Simulation summary

| formula | space group | functional | surface formation energy [J m⁻²] |
|---|---|---|---|
| MgBa3Si2O8 (11-21) | P-3, No. 147 | r2SCAN | 1.13 |